Simulation summary

| Crystal | System | Theory | Remark | F 1s binding energy shift with respect to the mean F bonded to Cl in the free ClF3 molecule (3 atoms) [eV] | Final-state (screening) contribution to the F 1s binding-energy shift relative to F bonded to Cl in gaseous ClF3, averaged over 3 such atoms [eV] |
|---|---|---|---|---|---|
| amorphous InGaZnO4 with 6.9 OH groups/nm² | F atom (in ClF; bonded to Cl; accepting an H bond from O) of reacted ClF3 (split into ClF2O (with O from the slab, on In) and F (on In)), coverage 0.86 per nm² | r2SCAN ΔSCF on r2SCAN+rVV10 geometries | not checked against measurements; one small patch, and a learned potential made the glass; the surface is metastable, as it has a lower form; other products may be lower; less sure, as electrons probably drifted into a level that the hole pulls down | -3.87 | -2.04 |